Calculated properties

* pristine AlN (10-10) facet, surface Al atom (bonded to 3 N; 0.9 Å below the adsorbate-free surface's top heavy atom) beside reacted NF3 (split into N (on N) and 3 × F (on Al)), coverage 1.08 × 10¹⁴ cm⁻²: r2SCAN+rVV10 (remark: other products may be lower) shortest bond length Al-N 1.76 Å, longest bond length Al-N 1.86 Å